At the r2SCAN meta-GGA level, amorphous Ge35Si16Te49 (at.%) (remark: a learned potential made the glass) shows a dielectric constant κ (static) of 23.6. At the r²SCAN+rVV10 level, amorphous (Nb2O5)0.25(SiO2)0.4(TiO2)0.35 (remark: a learned potential made the glass) shows a mass density ρ_m of 3.492 g/cc, a modulus of elasticity in tension of 77.0 GPa, a ⟨CN_cation⟩ of 4.96, an average distance between bonded atoms of 1.849 Å and an energy of formation ΔE_f of -2.98 eV atom⁻¹.